Task: estimate the PET-OMat-S (machine-learned potential) result for hcp Zn (P63/mmc) (+1% uniaxial strain along [0001]) (remark: doubtful: it relaxed to a cell whose proportions differ from the given one's by over 8%).
Answer: energy relative to the unstrained cell 0.054 meV/atom and uniaxial stress, positive in tension 0.127 GPa

Task: estimate the PET-OMAD-S (machine-learned potential) result for Hf2ZrTi2N5 (Imm2) (+3% biaxial strain in the (001) plane, other dimensions held).
Answer: energy relative to the unstrained cell 32.05 meV/atom and mean in-plane stress, positive in tension 15.20 GPa

Q: What does SevenNet-l3i5 (machine-learned potential) give for Ge₂Sb₂Se₂Te₃ (#8) ((100) plane strained biaxially by +1.5%, remaining dimensions unchanged)?
A: The energy relative to the unstrained cell is 3.239 meV/atom and the mean in-plane stress, positive in tension is 1.108 GPa.

Q: What does PET-OMat-S (machine-learned potential) give for ordered InTe₀.₅Se₀.₂₅S₀.₂₅ (#42) ((010) plane strained biaxially by +2%, remaining dimensions unchanged)?
A: The energy relative to the unstrained cell is 4.220 meV/atom and the mean in-plane stress, positive in tension is 1.049 GPa.

Task: estimate the PET-OMAD-S (machine-learned potential) result for Y₂La (#187) (+1.2% strain applied along the [112̄0] axis).
Answer: energy relative to the unstrained cell 0.579 meV/atom and uniaxial stress, positive in tension 0.443 GPa

Task: estimate the PET-OMAD-S (machine-learned potential) result for Mg2Cd2S3Se (Cmmm) (+1% biaxial strain in the (010) plane).
Answer: energy relative to the unstrained cell 1.704 meV/atom and mean in-plane stress, positive in tension 1.379 GPa

Q: What does rigid-ion Morse (force field) give for ordered Mg₀.₂Zn₀.₈O (#119) (-2.25% [001] uniaxial strain, lateral dimensions fixed)?
A: The energy relative to the unstrained cell is 3.094 meV/atom and the uniaxial stress, positive in tension is -3.783 GPa.

Q: What does GGA-PBE give for MgO2 (R-3m) (+1.8% shear strain between [1-100] and [0001])?
A: The energy relative to the unstrained cell is 0.588 meV/atom and the shear stress is 1.008 GPa.

Q: What does PET-MAD-S 1.6 (machine-learned potential) give for TiHfBN (#160) (-0.5% (0001) biaxial strain)?
A: The energy relative to the unstrained cell is 0.769 meV/atom and the mean in-plane stress, positive in tension is -2.194 GPa.

Q: What does r²SCAN give for ordered In₀.₈Al₀.₂As (#160) ([0001], [11̄00] shear strain component = +4.5%)?
A: The energy relative to the unstrained cell is 4.606 meV/atom and the shear stress is 1.186 GPa.

Task: estimate the GGA-PBE result for ordered Sc₀.₅In₀.₂₅Ga₀.₂₅N (#139) ((001) plane strained biaxially by +3%, remaining dimensions unchanged).
Answer: energy relative to the unstrained cell 23.76 meV/atom and mean in-plane stress, positive in tension 10.45 GPa

Task: estimate the PET-OMat-S+D3(BJ) (machine-learned potential) result for ordered In₀.₂₅Ga₀.₇₅As (#8) (+0.8% (100) biaxial strain).
Answer: energy relative to the unstrained cell 1.319 meV/atom and mean in-plane stress, positive in tension 1.073 GPa

Q: What does SevenNet-l3i5 (machine-learned potential) give for Cu₂Ag₃Cl₅ (#12) (-3% (010) biaxial strain)?
A: The energy relative to the unstrained cell is 3.626 meV/atom and the mean in-plane stress, positive in tension is -0.868 GPa.

Q: What does GGA-PBEsol give for ordered Sn₀.₁₂₅Si₀.₈₇₅ (#6) (-1% (001) biaxial strain)?
A: The energy relative to the unstrained cell is 2.546 meV/atom and the mean in-plane stress, positive in tension is -1.910 GPa.

Task: estimate the EAM (force field) result for Ni₄PtCoFe₄ (#6) ((001) plane strained biaxially by +4.5%, remaining dimensions unchanged).
Answer: energy relative to the unstrained cell 45.96 meV/atom and mean in-plane stress, positive in tension 12.52 GPa

Q: What does GGA-PBE give for rutile SnO₂ (#136) (-0.75% strain applied along the [100] axis)?
A: The energy relative to the unstrained cell is 0.164 meV/atom and the uniaxial stress, positive in tension is -0.575 GPa.

Q: What does GGA-PBEsol give for Cs₄SeS₄ (#215) (+4.5% (111) biaxial strain)?
A: The energy relative to the unstrained cell is 7.796 meV/atom and the mean in-plane stress, positive in tension is 0.677 GPa.

Q: What does GGA-PBEsol give for rock-salt SnSe (-0.8% (001) biaxial strain)?
A: The energy relative to the unstrained cell is 1.932 meV/atom and the mean in-plane stress, positive in tension is -1.324 GPa.

Q: What does LDA give for SnPtS4 (P3m1) (+0.8% biaxial strain in the (0001) plane)?
A: The energy relative to the unstrained cell is 1.435 meV/atom and the mean in-plane stress, positive in tension is 1.500 GPa.

Q: What does GGA-PBE give for HfO2 (P42/nmc) (-1.5% biaxial strain in the (001) plane)?
A: The energy relative to the unstrained cell is 9.555 meV/atom and the mean in-plane stress, positive in tension is -8.969 GPa.

Q: What does MACE-MPA-0 (machine-learned potential) give for PdCaF₆ (#148) ((0001) plane strained biaxially by -3%, remaining dimensions unchanged)?
A: The energy relative to the unstrained cell is 3.771 meV/atom and the mean in-plane stress, positive in tension is -1.133 GPa.

Task: estimate the SevenNet-l3i5 (machine-learned potential) result for MoW₂Si₆ (#12) (+1.2% strain applied along the [001] axis).
Answer: energy relative to the unstrained cell 0.734 meV/atom and uniaxial stress, positive in tension 1.451 GPa

Task: estimate the PET-OMAD-S (machine-learned potential) result for HfRhGe (P-62m) (+2.25% biaxial strain in the (0001) plane).
Answer: energy relative to the unstrained cell 10.11 meV/atom and mean in-plane stress, positive in tension 3.894 GPa

Task: estimate the GGA-PBEsol result for CaLiN (#62) (-2% (001) biaxial strain).
Answer: energy relative to the unstrained cell 5.581 meV/atom and mean in-plane stress, positive in tension -3.038 GPa

Task: estimate the rigid-ion Morse (force field) result for ordered Zr₀.₂₅Ti₀.₇₅O₂ (#21) (-3% strain applied along the [001] axis).
Answer: energy relative to the unstrained cell 7.681 meV/atom and uniaxial stress, positive in tension -6.694 GPa

Q: What does SevenNet-l3i5 (machine-learned potential) give for ordered PtGe₀.₅Si₀.₅ (#31) ((010) plane strained biaxially by +1%, remaining dimensions unchanged)?
A: The energy relative to the unstrained cell is 3.244 meV/atom and the mean in-plane stress, positive in tension is 3.071 GPa.

Q: What does PET-MAD-S 1.6 (machine-learned potential) give for ordered Si₀.₂₅Ge₀.₇₅ (#115) (-2% (001) biaxial strain)?
A: The energy relative to the unstrained cell is 6.561 meV/atom and the mean in-plane stress, positive in tension is -2.481 GPa.

Q: What does PET-OMAD-S+D3(BJ) (machine-learned potential) give for Se₂S (#5) (-1% (001) biaxial strain) (remark: doubtful: it relaxed to a cell whose proportions differ from the given one's by over 8%)?
A: The energy relative to the unstrained cell is 0.416 meV/atom and the mean in-plane stress, positive in tension is -0.333 GPa.

Q: What does SevenNet-0 (machine-learned potential) give for ordered SrHf₀.₅Ti₀.₅O₃ (#83) (-0.5% strain applied along the [001] axis)?
A: The energy relative to the unstrained cell is 0.284 meV/atom and the uniaxial stress, positive in tension is -1.388 GPa.

Q: What does GGA-PBE give for a two-dimensional structure of BiLiCl₄ (isotropic in-plane strain of -1.5%)?
A: The energy relative to the unstrained cell is 1.557 meV/atom and the mean in-plane stress, positive in tension is -0.381 N/m.

Q: What does GGA-PBE give for perite (BiPbO₂Cl) ([010], [001] shear strain component = +6.75%)?
A: The energy relative to the unstrained cell is 3.042 meV/atom and the shear stress is 0.747 GPa.

Task: estimate the r2SCAN+D4 result for monoclinic BiBaO₃ (#12) ((100) plane strained biaxially by +3%, remaining dimensions unchanged).
Answer: energy relative to the unstrained cell 25.07 meV/atom and mean in-plane stress, positive in tension 7.814 GPa